Computed values

At the r²SCAN+rVV10 level, anatase TiO₂:Y,Ta (1 Y and 1 Ta at Ti sites, 16-formula-unit cell) (lowest arrangement found, stress-free, space group P1) (remark: not checked against measurements) shows an average length of the bonds to titanium of 1.946 Å, a shortest nearest-neighbour bond length at Ti sites of 1.806 Å, an effective coordination number (ECN) of titanium of 5.8, a maximum atomic displacement of Ti relative to its ideal position of 0.17 Å, an average length of the bonds to yttrium of 2.163 Å and a shortest nearest-neighbour bond length at Y sites of 2.121 Å. At the r²SCAN+rVV10 level, a periodic (111) heterostructure of alternating SrTiO₃ and CaHfO₃ perovskite layers (1 and 1 cation planes in turn, stress-free, space group Pc) (remark: not checked against measurements) shows an average length of the bonds to titanium of 1.964 Å, a shortest nearest-neighbour bond length at Ti sites of 1.948 Å, an effective coordination number (ECN) of titanium of 6, a maximum atomic displacement of Ti relative to its ideal position of 0.01 Å and a maximum atomic displacement of O relative to its ideal position of 0.50 Å. According to r²SCAN+rVV10, α-PbO₂-type TiO₂ with 2 Y and 1 W both substituting for Ti per 8 formula units (lowest arrangement found, stress-free, space group P1) (remark: not checked against measurements; the α-PbO2-type cell is partly reconstructed; the α-PbO2-type cell's phonons weren't tested) has an average length of the bonds to titanium of 1.933 Å, an effective coordination number (ECN) of titanium of 5.3, an average length of the bonds to tungsten of 1.894 Å, an effective coordination number (ECN) of tungsten of 5.4, an average length of the bonds to yttrium of 2.324 Å and an effective coordination number (ECN) of yttrium of 7.4. According to r²SCAN+rVV10, α-PbO₂-type TiO₂ with 1 Ga and 1 P both substituting for Ti per 8 formula units (lowest arrangement found, stress-free, space group P1) (remark: not checked against measurements; the α-PbO2-type cell is partly reconstructed; the α-PbO2-type cell's phonons weren't tested) has an average length of the bonds to titanium of 1.903 Å, an effective coordination number (ECN) of titanium of 4.8, an average length of the bonds to phosphorus of 1.544 Å, an effective coordination number (ECN) of phosphorus of 3.9, an average length of the bonds to gallium of 1.980 Å and an effective coordination number (ECN) of gallium of 5.8.